compound & system & functional & remark & result \\
\hline
N on O's site near the interface of Al2O3 on GaN(0001) & 2.7 Å into the amorphous Al2O3 from interface 1, the Ga face, (0001), of GaN against Al2O3, at a site bonded to 3 Al & r2SCAN & one site in one model; the same calculation in HSE06 missed its lab check & thermodynamic charge transition level ε(0/-1) referenced to the GaN valence band maximum 0.96 eV \\
interfacial N-vacancy–H complex in the coherently strained Al$_{0.25}$Ga$_{0.75}$N/GaN(0001) heterostructure & 1.0 Å into the Al0.25Ga0.75N from interface 1, the Ga face, (0001), of GaN against Al0.25Ga0.75N & r2SCAN & one site in one model; a metastable level in HSE06; the same calculation in HSE06 missed its lab check & thermodynamic charge transition level ε(+1/0) referenced to the GaN valence band maximum 1.57 eV \\